## amorphous SiO2 with 4.1 OH per nm², reaction O-H* + Cu(hfac)2 → O-Cu(hfac)* + Hhfac (Cu(hfac)2 = bis(hexafluoroacetylacetonato)copper) at a full inhibitor layer of (dimethylamino)trimethylsilane (bound by SiMe3(NMe2) + H* → SiC3H9* + C2H7N; 2.8 per nm²), less one molecule per cell,, 1.45 nm² cell
HSE06-D3(BJ)//r2SCAN+rVV10 results
remark: not checked against measurements; an unconfirmed saddle; one patch of a glass that a learned potential made; the slab has a lower form
energy of the transition state with respect to the separated reactants: 0.48 eV
reaction barrier from the adsorbed state: 1.37 eV
ΔE<sub>TS</sub> = E<sub>TS</sub>(with inhibitor) − E<sub>TS</sub>(without inhibitor), best site on each surface: 0.83 eV

## bare W(110), reaction [C8H17O3P]H* + Hf(NMe2)4 → [C8H17O3P]Hf(NMe2)3* + HNMe2 (Hf(NMe2)4 = tetrakis(dimethylamido)hafnium) at a full inhibitor layer of octylphosphonic acid (bound by OctPO3H2 → PC8H18O3* + ½ H2; 5.4 per nm²), less one molecule per cell,, 1.48 nm² cell
optB88-vdW//r2SCAN+rVV10 results
remark: not checked against measurements; from a constrained structure, not a true saddle; the reference layer relaxed to a lower form
energy of the transition state with respect to the separated reactants: 5.12 eV
reaction barrier from the adsorbed state: 5.86 eV

## La<sub>2</sub>O<sub>3</sub>(0001) (hexagonal, hydroxylated, 10.0 OH/nm²), reaction [C6H6N]* + HfCl4 → Cl* + [C6H6N]HfCl3 at a full inhibitor layer of aniline (bound by aniline + OH* → C6H6N* + H2O; 3.3 per nm²), less one molecule per cell,, lateral cell area: 1.20 nm²
rev-vdW-DF2//r2SCAN+rVV10 results
remark: not checked against measurements; from a constrained structure, not a true saddle; the constraint may raise the top; the products lie above the transition state; the slab has a lower form; the surface has many forms, and lower ones may exist
energy of the transition state with respect to the separated reactants: -0.93 eV

## pristine C54-TiSi<sub>2</sub>(001), reaction C4H10O3P* + H2O → BuPO3H2 + OH* at a full inhibitor layer of butylphosphonic acid (bound by BuPO3H2 → PC4H10O3* + H*; 3.8 per nm²), lateral cell area: 1.57 nm²
rev-vdW-DF2//r2SCAN+rVV10 results
remark: r2SCAN+rVV10 missed its lab check on layers' densities and losses; the saddle may be that of another motion; the slab has a lower form
energy of the transition state with respect to the separated reactants: 0.17 eV

## amorphous HfO2 with 6.7 OH per nm², reaction O-H* + Hf(NMe2)4 → O-Hf(NMe2)3* + HNMe2 (Hf(NMe2)4 = tetrakis(dimethylamido)hafnium) at a full inhibitor layer of dichlorodimethylsilane (bound by SiMe2Cl2 + H* → SiC2H6Cl* + HCl; 3.3 per nm²), less one molecule per cell,, 1.19 nm² cell
HSE06-D3(BJ)//r2SCAN+rVV10 results
remark: not checked against measurements; one patch of a glass that a learned potential made; the top may be a constrained point on the way into the layer
energy of the transition state with respect to the separated reactants: -0.33 eV
reaction barrier from the adsorbed state: 0.54 eV
ΔE<sub>TS</sub> = E<sub>TS</sub>(with inhibitor) − E<sub>TS</sub>(without inhibitor), best site on each surface: 1.72 eV

## clean ruthenium (0001) surface, reaction [C8H17S]* + Hf(NMe2)4 → NMe2* + [C8H17S]Hf(NMe2)3 (Hf(NMe2)4 = tetrakis(dimethylamido)hafnium) at a full inhibitor layer of 1-octanethiol (bound by OctSH → C8H17S* + ½ H2; 5.7 per nm²), less one molecule per cell,, lateral cell area: 1.57 nm²
rev-vdW-DF2//r2SCAN+rVV10 results
remark: not checked against measurements; from a constrained structure, not a true saddle; the reference layer relaxed to a lower form
energy of the transition state with respect to the separated reactants: 4.47 eV
reaction barrier from the adsorbed state: 5.01 eV

## clean copper (111) surface, reaction [C4H9S]* + AlH3(NMe3) → H* + [C4H9S]AlH2(NMe3) (AlH3(NMe3) = trihydrido(trimethylamine)aluminium) at a full inhibitor layer of butanethiol (bound by BuSH → C4H9S* + ½ H2; 6.1 per nm²), less one molecule per cell,, lateral cell area: 1.48 nm²
optB88-vdW//r2SCAN+rVV10 results
remark: not checked against measurements; the top may be a constrained point on the way into the layer
energy of the transition state with respect to the separated reactants: -0.17 eV

## wurtzite CoO(0001) with 5.7 bridging OH per nm² (a model of cobalt's native oxide), reaction C3H9OSi* + H2O → C3H10OSi + OH* at a full inhibitor layer of (dimethylamino)trimethylsilane (bound by SiMe3(NMe2) + H* → SiC3H9* + C2H7N; 2.8 per nm²), 1.40 nm² cell
HSE06-D3(BJ)//r2SCAN+rVV10 results
remark: r2SCAN+rVV10 missed its lab check on layers' densities and losses; a higher saddle may lie on the way; the saddle may be that of another motion; the top comes before the co-reactant splits
energy of the transition state with respect to the separated reactants: 0.28 eV

## clean cobalt (0001) surface, reaction [C2H5O]* + MoCl5 → Cl* + [C2H5O]MoCl4* at a full inhibitor layer of ethanol (bound by EtOH → C2H5O* + ½ H2; 5.4 per nm²), lateral cell area: 1.47 nm²
rev-vdW-DF2//r2SCAN+rVV10 results
remark: not checked against measurements; its electronic state is in doubt; the top may be a constrained point on the way into the layer
energy of the transition state with respect to the separated reactants: -0.96 eV

## bare TiN(100), reaction RuCpEt(CO)2 → Ru(C5H5)Et(CO)* + CO* (RuCpEt(CO)2 = dicarbonyl(cyclopentadienyl)(ethyl)ruthenium) at a full inhibitor layer of acetylacetone (enol) (bound by Hacac → C5H7O2* + ½ H2; 3.4 per nm²), 1.78 nm² cell
r2SCAN+rVV10 results
remark: not checked against measurements; from a constrained structure, not a true saddle
energy of the transition state with respect to the separated reactants: 3.50 eV
ΔE<sub>TS</sub> = E<sub>TS</sub>(with inhibitor) − E<sub>TS</sub>(without inhibitor), best site on each surface: 4.12 eV

## amorphous Ta<sub>2</sub>O<sub>5</sub> surface with an OH density of 4.7 nm⁻² and chemisorbed O-Mo(PhEt)(PhEt·H)* formed when Mo(PhEt)2 reacts at O-H* with H transferred to one ethylbenzene ligand, reaction Mo(PhEt)(PhEt·H)* + H2 → MoH(PhEt)* + PhEt·H2, lateral cell area: 1.27 nm²
rev-vdW-DF2//r2SCAN+rVV10 results
remark: not checked against measurements; a lower path may exist; a structure isn't fully relaxed; one patch of a glass that a learned potential made; the precursor's own reaction is doubtful; the reference surface isn't in its lowest form; the saddle may be that of another motion; the slab has a lower form; the surface rearranged as it relaxed
energy of the transition state with respect to the separated reactants: 0.73 eV

## clean molybdenum (110) surface, reaction MoF6 → MoF6* (between the inhibitors) at a full inhibitor layer of butanal (bound by butanal → C4H7O* + ½ H2; 5.9 per nm²), less one molecule per cell,, lateral cell area: 1.54 nm²
optB88-vdW//r2SCAN+rVV10 results
remark: not checked against measurements; the top may be a constrained point on the way into the layer
energy of the transition state with respect to the separated reactants: -0.99 eV

## hydroxylated monoclinic ZrO2(-111), with 4.5 bridging OH per nm², carrying the product of O-H* + Ru(EtCp)(dmpd) → O-Ru(EtCp)* + Hdmpd, reaction Ru(EtCp)* + H2 → RuH(EtCp)* + H* (with that H on an atom that held the fragment), 1.33 nm² cell
optB88-vdW//r2SCAN+rVV10 results
remark: not checked against measurements; a barrierless path may exist; the reference surface relaxed to a lower form; the surface rearranged as it relaxed
energy of the transition state with respect to the separated reactants: 0.40 eV
maximum barrier from a local minimum on the reaction path: 0.66 eV

## adsorbate-free (111) surface of CoSi<sub>2</sub> whose outermost trilayer is Si-Co-Si, reaction [C4H9S]* + HfCl4 → Cl* + [C4H9S]HfCl3 at a full inhibitor layer of butanethiol (bound by BuSH → C4H9S* + H*; 3.6 per nm²), lateral cell area: 1.10 nm²
rev-vdW-DF2//r2SCAN+rVV10 results
remark: not checked against measurements; from a constrained structure, not a true saddle
energy of the transition state with respect to the separated reactants: 0.36 eV
reaction barrier from the adsorbed state: 0.73 eV

## amorphous InGaZnO4 with 6.9 OH per nm², reaction Hf(NEtMe)4 → Hf(NEtMe)3* + NEtMe* (Hf(NEtMe)4 = tetrakis(ethylmethylamido)hafnium), 2.33 nm² cell
optB88-vdW//r2SCAN+rVV10 results
remark: r2SCAN+rVV10 missed its lab check on barriers; a higher saddle may lie on the way; a lower path may exist; one patch of a glass that a learned potential made; the slab has a lower form
energy of the transition state with respect to the separated reactants: -1.52 eV

## disordered RuO2 layer on Ru(0001), with 3.8 OH per nm² (a model of ruthenium's native oxide), reaction O-H* + Hf(NEtMe)4 → O-Hf(NEtMe)3* + HNEtMe (Hf(NEtMe)4 = tetrakis(ethylmethylamido)hafnium), 1.57 nm² cell
RPBE//r2SCAN+rVV10 results
remark: r2SCAN+rVV10 missed its lab check on barriers; a lower path may exist; a structure isn't fully relaxed; its electronic state is in doubt; one patch of a glass that a learned potential made
energy of the transition state with respect to the separated reactants: 1.05 eV